When an O atom (bonded to 1 In and 2 Ga at 1.85 to 2.13 Å) in amorphous InGaZnO4 of low density (4.75 g/cm³) (defect-free, quenched sample 3) is calculated with HSE06 on r2SCAN geometries (remark: such values missed their lab check; a learned potential made the glass), the ¹⁷O quadrupole coupling constant (C_Q) is 5.35 MHz.
When an O atom (bonded to 3 In and 1 Ga at 1.90 to 2.32 Å) in non-crystalline In-Ga oxide of metal composition In:Ga = 3:1 (defect-free, melt-quenched sample 3) is calculated with r2SCAN (remark: such values missed their lab check; a learned potential made the glass), the ¹⁷O quadrupole coupling constant (C_Q) is -2.16 MHz and the electric field gradient asymmetry parameter is 0.71.
When an O atom (neighbours Ga at 1.85 Å (which has 5 O), Zn at 2.10 Å (4 O), Zn at 2.10 Å (4 O), In at 2.17 Å (6 O); 2.37 Å from the defect) at interstitial H (charge -1; as H on metal; nearest metals In at 1.8 Å, Zn at 1.9 Å, Zn at 1.9 Å, Zn at 2.3 Å and Ga at 3.2 Å) in In-Ga-Zn oxide (amorphous, 2:1:1 metal atomic ratio) is calculated with r2SCAN (remark: such values missed their lab check; a learned potential made the glass; usually not the lowest form at this charge), the ¹⁷O quadrupole coupling constant (C_Q) is 3.36 MHz and the electric field gradient asymmetry parameter is 0.66.
We ran LAK on r2SCAN geometries on an O atom (bonded to 1 Ga and 3 Zn; 3.06 Å from the defect) at interstitial H (charge +1; as a hydroxyl; nearest metals Ga at 2.5 Å, Zn at 2.5 Å, Zn at 2.6 Å, Zn at 2.7 Å and In at 2.8 Å) in amorphous In-Ga-Zn oxide (In:Ga:Zn = 1:1:4) (remark: such values missed their lab check; a learned potential made the glass) and found that its ¹⁷O quadrupole coupling constant (C_Q) is 2.57 MHz.
We ran LAK on r2SCAN geometries on an O atom (bonded to 3 In and 1 Zn at 1.90 to 2.28 Å) in non-crystalline In-Zn oxide of metal composition In:Zn = 2:1 (defect-free, melt-quenched sample 2) (remark: such values missed their lab check; a learned potential made the glass) and found that its ¹⁷O quadrupole coupling constant (C_Q) is -0.83 MHz.
We ran HSE06 on r2SCAN geometries on an O atom (bonded to 1 In, 1 Ga and 2 Zn; 3.92 Å from the defect) at an O vacancy (charge +2; the missing O was bonded to 1 Ga and 2 Zn; nearest metals Zn at 2.0 Å, Ga at 2.1 Å, Zn at 2.3 Å, In at 3.5 Å and Ga at 3.6 Å) in In-Ga-Zn oxide (amorphous, 4:2:3 metal atomic ratio) (remark: such values missed their lab check; a learned potential made the glass) and found that its ¹⁷O quadrupole coupling constant (C_Q) is -2.76 MHz.
We ran LAK on r2SCAN geometries on an O atom (bonded to 4 Ga; 3.64 Å from the defect) at interstitial H (charge -1; as a hydroxyl; nearest metals Ga at 2.4 Å, Ga at 2.4 Å, Ga at 2.8 Å, Ga at 3.2 Å and Ga at 3.4 Å) in amorphous Ga2O3 (remark: such values missed their lab check; a learned potential made the glass; metals trap two of the electrons, and in HSE06 such forms are almost never as stable as charge +1; includes a lasting rearrangement of the glass) and found that its ¹⁷O quadrupole coupling constant (C_Q) is 3.03 MHz.